DFT results

Q: What does LDA give for MnFe2Pt in Pmm2, No. 25 (under uniaxial strain of -3% in the [010] direction)?
A: The net magnetization is 2.20 μB per atom.

Task: estimate the LDA result for SnReS4 in P3m1, No. 156.
Answer: net magnetization 0.13 μB per atom

Q: What does LDA give for Al3Co4 in R-3m, No. 166 (cell parameters taken from Fe3Co4)?
A: The net magnetization is 0.11 μB per atom.

Task: estimate the PBE+U result for scandium chromite in R3c, No. 161 (ferromagnetic).
Answer: net magnetization 0.60 μB per atom

Q: What does LDA give for RbCuAlN2 in P-4m2 (-0.5% biaxial strain in the (001) plane)?
A: The net magnetization is 0.17 μB per atom.

Q: What does LDA give for Cr3FeSi4 in R3, No. 146 (under biaxial strain of +3.6% in the (0001) plane, other dimensions fixed)?
A: The net magnetization is 0.00 μB per atom.

Task: estimate the GGA-PBEsol result for manganese disulfide in Pa-3, No. 205 (cell parameters taken from MnSe2).
Answer: net magnetization 0.90 μB per atom

Q: What does GGA-PBEsol give for NbMnN in I-4m2, No. 119 (cell parameters taken from VMnN)?
A: The net magnetization is 0.48 μB per atom.

Task: estimate the PBE+rVV10L result for alpha-MnTe in P63/mmc (-2% biaxial strain in the (0001) plane).
Answer: net magnetization 0.00 μB per atom

Task: estimate the r²SCAN result for K2Na2V2O5 in P21/c, No. 14.
Answer: net magnetization 0.00 μB per atom

Task: estimate the GGA-PBE result for CoNiCu in P3m1, No. 156.
Answer: net magnetization 0.72 μB per atom

Task: estimate the PBE+U result for CsLaCrO4 in P4/nmm.
Answer: net magnetization 0.00 μB per atom

Q: What does LDA give for CsCl-type platinum manganese (remark: not the ground state)?
A: The net magnetization is 2.08 μB per atom.

Task: estimate the r²SCAN result for ScCrH2 in Pmmm (+2% uniaxial strain along [001], other dimensions held).
Answer: net magnetization 0.60 μB per atom

Q: What does GGA-PBE give for a nanosheet of vanadium disulfide (-0.75% uniaxial strain along the shortest lattice vector)?
A: The net magnetization is 0.31 μB per atom.

Task: estimate the r²SCAN result for TiCrS2 in P-3m1, No. 164.
Answer: net magnetization 0.99 μB per atom

Task: estimate the r²SCAN result for Sr2CuCrF10 in P-1, No. 2.
Answer: net magnetization 0.19 μB per atom

Task: estimate the RPBE result for MnAl in Pm-3m (on the lattice of MnZn).
Answer: net magnetization 0.00 μB per atom

Task: estimate the GGA-PBEsol result for TaRuO4 in P21/c, No. 14 (under uniaxial strain of +2.4% in the [001] direction).
Answer: net magnetization 0.09 μB per atom

Task: estimate the GGA-PBE result for Eu2AgCuP2 in P-6m2, No. 187.
Answer: net magnetization 2.34 μB per atom

Q: What does LDA give for a nanosheet of SnVS2Se2?
A: The net magnetization is 0.00 μB per atom.

Task: estimate the GGA-PBE result for NiAg in R-3m, No. 166 (cell parameters taken from NiCu).
Answer: net magnetization 0.06 μB per atom

Task: estimate the HSEsol result for SbNiO3 in R3, No. 146.
Answer: net magnetization 0.00 μB per atom

Task: estimate the GGA-PBEsol result for LaMn4Zn8 in I4/mmm, No. 139 (cell parameters taken from LaMn4Al8).
Answer: net magnetization 0.80 μB per atom